## GeSi3C3Sn (space group P3m1)
GFN1-xTB (tight binding) results
elastic stiffness c33: 251.5 GPa
elastic stiffness c44: 21.37 GPa
νH: 0.353
longitudinal acoustic velocity (polycrystalline average): 6.661 km/s
transverse acoustic velocity vT in polycrystalline form: 3.178 km/s
ΘD (elastic): 438.2 K

## AuBiBr₄ (space group No. 65)
r²SCAN+D3(BJ) results
remark: doubtful: it includes the strain energy of another functional's geometry
E_form: -0.65 eV per atom

## WPb₂ (space group No. 180)
r²SCAN results
density of states within about 0.2 eV of the Fermi energy: 0.521 states/eV per atom

## CSi5 (space group I-4m2)
GGA-PBEsol results
lowest ω_opt(Γ) (< 0 if imaginary): 119.0 cm⁻¹